Simulation summary

At the HSE06 level, Mn on Ti's site in rutile TiO2 [P42/mnm] (charge -1, spin 2, about D2h symmetry, nucleus: Ti with 6 O at 1.89 to 2.00 Å, 2.9 Å from the atom with the most spin, mean of 2 alike) (remark: hardly checked against measurements for such a metal) shows an isotropic ⁴⁷Ti hyperfine coupling a of -0.97 MHz and an axial ⁴⁷Ti hyperfine coupling b (A∥ = a + 2b) of -0.18 MHz.